Q: What does r2SCAN molecular dynamics give for one impact of a neutral 8 eV He atom on uncovered W(100) substrate (incident along the normal, on a line that passes 0.70 Å from W at the top and 1.64 Å from W 1.5 Å below the top, slab at 0 K) (remark: one trajectory, not a mean)?
A: The peak depth of the impinging He relative to the slab's highest atom (negative on the vacuum side) is -0.98 Å, the distance of closest approach between the projectile and any W atom is 1.29 Å and the maximum E_recoil over all W atoms of the slab is 0.34 eV.